{"compound": "monoclinic hafnium dioxide", "system": "magnesium–tantalum complex (MgHf–TaHf), charge 0, spin 1/2, about C1 symmetry, nucleus: O with 3 Hf at 2.04 to 2.18 Å, 2.73 Å from the atom with the most spin", "method": "HSE06", "remark": "this charge is never the stable one", "spin-up minus spin-down p occupation in the atom's PAW sphere [electrons]": 0.039}